DFT results

Within MACE-MPA-0 (machine-learned potential), Ir5Ag in #123 is found to have a c44 of 85.56 GPa, a Hill-averaged Poisson ratio of 0.312, a polycrystalline longitudinal sound velocity of 4.632 km/s, a polycrystalline transverse sound velocity of 2.421 km/s and a θ_D from the mean sound velocity of 327.5 K. PtCuPTe2 in #36 was studied in MS2 (remark: doubtful: it includes the strain energy of another functional's geometry), where its formation energy per atom equals -0.2 eV per atom. Within r²SCAN, AgSbS2 (silver antimony disulfide) in #99 is found to have a formation energy per atom of -0.2 eV per atom. In the lab, AgSbS2 (phase not stated) shows a formation enthalpy of -103 kJ/mol (298 K, EMF). Within HSE06+D3, SO2Cl2 (sulphuryl chloride) in #43 (external pressure of 2 GPa) is found to have a d_max from O to its first coordination shell of 1.407 Å and a volume change of -14.10 %. ScNb2In3 in #65 was studied in MGGAC, where its near-Fermi-level density of states (DOS, window half-width ≈ 0.2 eV) equals 0.489 states/eV per atom. MgSn2As2 in #36 (+1% strain applied along the [100] axis) was studied in WC, where its calculated bandgap equals 0.0 eV. MnFe2PdPt2 in #99 (in the unit cell of MnFe2PdNi2) was studied in MACE-MPA-0 (machine-learned potential), where its incompressibility equals 314 GPa. Within PET-OMat-S (machine-learned potential), BeCo2Si in P4/mmm is found to have a c44 of 138.9 GPa, a Hill-averaged Poisson ratio of 0.280, a polycrystalline longitudinal sound velocity of 7.386 km/s, a polycrystalline transverse sound velocity of 4.083 km/s and a θ_D from the mean sound velocity of 636.7 K. Within HSE06, WGe2 (tungsten digermanide) in #139 is found to have a calculated bandgap of 0.0 eV. Ta3Au5 in #123 was studied in BEEF-vdW, where its formation energy per atom equals 0.1 eV per atom. Ti2Co5NiAl4 in I4/mmm was studied in HSE06, where its formation energy per atom equals -0.4 eV per atom. CVMo in #156 was studied in MGGAC, where its calculated bandgap equals 0.0 eV. Experimentally, CVMo (hexagonal) has a band gap of 0 eV (a metal, no gap). Within r²SCAN, Zr3PtNiCuAl3 in P-6 is found to have an a of 6.679 Å, a cell parameter along the c axis of 3.888 Å, a mass density of 7.430 g/cm^3 and a mean distance to the closest neighbouring atom of 2.604 Å. WMo2CrC4 in #38 was studied in PBEsol, where its near-Fermi-level density of states (DOS, window half-width ≈ 0.4 eV) equals 0.260 states/eV per atom. Hg5Mg2Te7 in #166 was studied in PBEsol (remark: doubtful: the average over energy may be far from the value at the Fermi level itself, and can even change the other way), where its near-Fermi-level density of states (DOS, window half-width ≈ 0.4 eV) equals 0.433 states/eV per atom. A sheet of Mo2S2SeTe (+2.4% biaxial strain in its plane) was studied in PBEsol (remark: doubtful: two programs disagree under PBEsol), where its spectral absorptance of the suspended film at a wavelength of 589 nm equals 10.76 % and its spectral absorptance of the suspended film at a wavelength of 193 nm equals 8.246 %.